Simulation summary

DFT-r2SCAN gives TmMnGe (space group Pnma, #62) an interband part of Im ε(ω) at a photon energy of 0.5 eV of 34, an interband part of Im ε(ω) at a photon energy of 0.75 eV of 28, an interband part of Im ε(ω) at a photon energy of 1 eV of 23, an interband part of Im ε(ω) at a photon energy of 1.25 eV of 22, an interband part of Im ε(ω) at a photon energy of 1.5 eV of 19 and an interband part of Im ε(ω) at a photon energy of 2 eV of 17. DFT-r2SCAN gives LaNi2Al (space group P63/mmc, #194) an interband part of Im ε(ω) at a photon energy of 0.5 eV of 47, an interband part of Im ε(ω) at a photon energy of 0.75 eV of 28, an interband part of Im ε(ω) at a photon energy of 1 eV of 27, an interband part of Im ε(ω) at a photon energy of 1.25 eV of 22, an interband part of Im ε(ω) at a photon energy of 1.5 eV of 20 and an interband part of Im ε(ω) at a photon energy of 2 eV of 17. DFT-r2SCAN predicts that IrZnGa2 (space group Cmcm, #63) has an interband part of Im ε(ω) at a photon energy of 0.5 eV of 19, an interband part of Im ε(ω) at a photon energy of 0.75 eV of 25, an interband part of Im ε(ω) at a photon energy of 1 eV of 21, an interband part of Im ε(ω) at a photon energy of 1.25 eV of 20, an interband part of Im ε(ω) at a photon energy of 1.5 eV of 21 and an interband part of Im ε(ω) at a photon energy of 2 eV of 16. DFT-r2SCAN gives Pd3PtIn4 (space group R3, #146) an interband part of Im ε(ω) at a photon energy of 3 eV of 12 and an interband part of Im ε(ω) at a photon energy of 5 eV of 6.7. DFT-r2SCAN predicts that BaGa3Ge (space group I4mm, #107) has an interband part of Im ε(ω) at a photon energy of 3 eV of 19 and an interband part of Im ε(ω) at a photon energy of 5 eV of 6.2. DFT-r2SCAN predicts that SrLaPt2Ge4 (space group Amm2, #38) has an interband part of Im ε(ω) at a photon energy of 0.5 eV of 58, an interband part of Im ε(ω) at a photon energy of 0.75 eV of 33, an interband part of Im ε(ω) at a photon energy of 1 eV of 25, an interband part of Im ε(ω) at a photon energy of 1.25 eV of 18, an interband part of Im ε(ω) at a photon energy of 1.5 eV of 14 and an interband part of Im ε(ω) at a photon energy of 2 eV of 13. r2SCAN+rVV10 predicts that Te2Se (space group P63/mmc) has an interband part of Im ε(ω) at a photon energy of 3 eV of 7.9 and an interband part of Im ε(ω) at a photon energy of 5 eV of 2.3. DFT-r2SCAN gives PdPt12Zn3 (space group P4/mmm, #123) an interband part of Im ε(ω) at a photon energy of 3 eV of 13 and an interband part of Im ε(ω) at a photon energy of 5 eV of 4.7. DFT-r2SCAN gives Sc8GeAs3Se4 (space group R-3m, #166) an interband part of Im ε(ω) at a photon energy of 0.5 eV of 1.2, an interband part of Im ε(ω) at a photon energy of 0.75 eV of 0.96, an interband part of Im ε(ω) at a photon energy of 1 eV of 2.1, an interband part of Im ε(ω) at a photon energy of 1.25 eV of 3.8, an interband part of Im ε(ω) at a photon energy of 1.5 eV of 5.9 and an interband part of Im ε(ω) at a photon energy of 2 eV of 8.8. DFT-r2SCAN predicts that Ba2Pt4ZnAs3 (space group P-4m2, #115) has an interband part of Im ε(ω) at a photon energy of 0.5 eV of 43, an interband part of Im ε(ω) at a photon energy of 0.75 eV of 20, an interband part of Im ε(ω) at a photon energy of 1 eV of 17, an interband part of Im ε(ω) at a photon energy of 1.25 eV of 15, an interband part of Im ε(ω) at a photon energy of 1.5 eV of 16 and an interband part of Im ε(ω) at a photon energy of 2 eV of 14. DFT-r2SCAN gives Tm3Ru2Ge3 (space group Cmcm, #63) an interband part of Im ε(ω) at a photon energy of 0.5 eV of 18, an interband part of Im ε(ω) at a photon energy of 0.75 eV of 22, an interband part of Im ε(ω) at a photon energy of 1 eV of 32, an interband part of Im ε(ω) at a photon energy of 1.25 eV of 27, an interband part of Im ε(ω) at a photon energy of 1.5 eV of 23 and an interband part of Im ε(ω) at a photon energy of 2 eV of 14. DFT-r2SCAN gives Sr2Au4InGa3 (space group P-4m2, #115) an interband part of Im ε(ω) at a photon energy of 3 eV of 5.0 and an interband part of Im ε(ω) at a photon energy of 5 eV of 5.6. DFT-r2SCAN predicts that Y3Ni4Sn4 (space group Immm, #71) has an interband part of Im ε(ω) at a photon energy of 0.5 eV of 73, an interband part of Im ε(ω) at a photon energy of 0.75 eV of 47, an interband part of Im ε(ω) at a photon energy of 1 eV of 24, an interband part of Im ε(ω) at a photon energy of 1.25 eV of 16, an interband part of Im ε(ω) at a photon energy of 1.5 eV of 14 and an interband part of Im ε(ω) at a photon energy of 2 eV of 11. DFT-r2SCAN predicts that Er2Mg3Ru (space group P4/mmm, #123) has an interband part of Im ε(ω) at a photon energy of 3 eV of 9.5 and an interband part of Im ε(ω) at a photon energy of 5 eV of 5.6. DFT-r2SCAN predicts that Ca2Rh5ZnSi2 (space group P4/mbm, #127) has an interband part of Im ε(ω) at a photon energy of 0.5 eV of 59, an interband part of Im ε(ω) at a photon energy of 0.75 eV of 39, an interband part of Im ε(ω) at a photon energy of 1 eV of 27, an interband part of Im ε(ω) at a photon energy of 1.25 eV of 25, an interband part of Im ε(ω) at a photon energy of 1.5 eV of 21 and an interband part of Im ε(ω) at a photon energy of 2 eV of 21. DFT-r2SCAN predicts that Sc4ZnGa3 (space group R-3m, #166) has an interband part of Im ε(ω) at a photon energy of 3 eV of 16 and an interband part of Im ε(ω) at a photon energy of 5 eV of 8.0. DFT-r2SCAN predicts that Rh6SnSb (space group Fm-3m, #225) has an interband part of Im ε(ω) at a photon energy of 3 eV of 19 and an interband part of Im ε(ω) at a photon energy of 5 eV of 7.4. DFT-r2SCAN predicts that Y3ScRh8 (space group R3m, #160) has an interband part of Im ε(ω) at a photon energy of 3 eV of 12 and an interband part of Im ε(ω) at a photon energy of 5 eV of 7.9. DFT-r2SCAN gives CaMg2Ag (space group Cmcm, #63) an interband part of Im ε(ω) at a photon energy of 0.5 eV of 92, an interband part of Im ε(ω) at a photon energy of 0.75 eV of 46, an interband part of Im ε(ω) at a photon energy of 1 eV of 36, an interband part of Im ε(ω) at a photon energy of 1.25 eV of 19, an interband part of Im ε(ω) at a photon energy of 1.5 eV of 12 and an interband part of Im ε(ω) at a photon energy of 2 eV of 10. DFT-r2SCAN gives Cu5Te2S2 (space group C2/m) an interband part of Im ε(ω) at a photon energy of 0.5 eV of 20, an interband part of Im ε(ω) at a photon energy of 0.75 eV of 17, an interband part of Im ε(ω) at a photon energy of 1 eV of 11, an interband part of Im ε(ω) at a photon energy of 1.25 eV of 7.1, an interband part of Im ε(ω) at a photon energy of 1.5 eV of 11 and an interband part of Im ε(ω) at a photon energy of 2 eV of 12. DFT-r2SCAN gives Mg6PdPt2 (space group P-3m1, #164) an interband part of Im ε(ω) at a photon energy of 3 eV of 8.0 and an interband part of Im ε(ω) at a photon energy of 5 eV of 4.3. DFT-r2SCAN predicts that TiGaAl2 (space group I4/mmm, #139) has an interband part of Im ε(ω) at a photon energy of 3 eV of 23 and an interband part of Im ε(ω) at a photon energy of 5 eV of 19. DFT-r2SCAN gives NiPdGa (space group P4/nmm, #129) an interband part of Im ε(ω) at a photon energy of 3 eV of 12 and an interband part of Im ε(ω) at a photon energy of 5 eV of 8.6. DFT-r2SCAN gives Ca2CuAl7 (space group P-4m2, #115) an interband part of Im ε(ω) at a photon energy of 3 eV of 18 and an interband part of Im ε(ω) at a photon energy of 5 eV of 4.5. DFT-r2SCAN gives PdCuAuIn (space group F-43m, #216) an interband part of Im ε(ω) at a photon energy of 0.5 eV of 15, an interband part of Im ε(ω) at a photon energy of 0.75 eV of 3.7, an interband part of Im ε(ω) at a photon energy of 1 eV of 1.6, an interband part of Im ε(ω) at a photon energy of 1.25 eV of 0.89, an interband part of Im ε(ω) at a photon energy of 1.5 eV of 0.55 and an interband part of Im ε(ω) at a photon energy of 2 eV of 1.8. DFT-r2SCAN predicts that Ba2ZnIn3 (space group Cm, #8) has an interband part of Im ε(ω) at a photon energy of 0.5 eV of 19, an interband part of Im ε(ω) at a photon energy of 0.75 eV of 17, an interband part of Im ε(ω) at a photon energy of 1 eV of 20, an interband part of Im ε(ω) at a photon energy of 1.25 eV of 24, an interband part of Im ε(ω) at a photon energy of 1.5 eV of 26 and an interband part of Im ε(ω) at a photon energy of 2 eV of 23. DFT-r2SCAN predicts that Pd6InSb (space group P4/mmm) has an interband part of Im ε(ω) at a photon energy of 3 eV of 11 and an interband part of Im ε(ω) at a photon energy of 5 eV of 5.9. DFT-r2SCAN gives Hf5NbRh4 (space group P4/mmm, #123) an interband part of Im ε(ω) at a photon energy of 0.5 eV of 78, an interband part of Im ε(ω) at a photon energy of 0.75 eV of 52, an interband part of Im ε(ω) at a photon energy of 1 eV of 38, an interband part of Im ε(ω) at a photon energy of 1.25 eV of 28, an interband part of Im ε(ω) at a photon energy of 1.5 eV of 22 and an interband part of Im ε(ω) at a photon energy of 2 eV of 13. DFT-r2SCAN gives Ir3Te4Se2 (space group C2/m, #12) an interband part of Im ε(ω) at a photon energy of 3 eV of 21 and an interband part of Im ε(ω) at a photon energy of 5 eV of 8.9. DFT-r2SCAN predicts that Sc3RhPdPtGa3 (space group P-6) has an interband part of Im ε(ω) at a photon energy of 3 eV of 15 and an interband part of Im ε(ω) at a photon energy of 5 eV of 8.4. r2SCAN+rVV10 gives merenskyite (palladium ditelluride) an interband part of Im ε(ω) at a photon energy of 3 eV of 6.2 and an interband part of Im ε(ω) at a photon energy of 5 eV of 3.5. DFT-r2SCAN gives AgSnGe2Se4 (space group Fmm2) an interband part of Im ε(ω) at a photon energy of 3 eV of 20 and an interband part of Im ε(ω) at a photon energy of 5 eV of 7.0.